DFT results

Bi$_2$Hf$_3$P$_2$Zr (space group P3m1, No. 156), scandium-on-zirconium substitution, on 1 of 4 sublattice sites / HSE06 / ΔE$_{sub}$ -0.07 eV